Computed values

Task: estimate the r2SCAN result for ZrMnIr (Imma) (remark: doubtful: it includes the strain energy of another functional's geometry).
Answer: formation energy -0.69 eV per atom

Task: estimate the PBEsol result for RbKPb2P2 (P3m1) (remark: doubtful).
Answer: mean electronic relative permittivity 10.54 and long-wavelength refractive index (mean over directions) 3.247

Q: What does HISS give for YPd5Al4 (P4/mmm) (+0.75% [100] uniaxial strain)?
A: The volume is 15.4 Å³ per atom.

Q: What does HSE06+D3 give for InGaO3 (Cmc21)?
A: The calculated smallest direct gap is 3.533 eV.
Experiment gives InGaO3 (β-Ga2O3 type, C2/m) a band gap of 3.3 eV (approximate).